Ba3Pt7Ga2 (C2/m), (100) surface, 13.8 Å film; DFT-r2SCAN; theoretical E_gap: 0.00 eV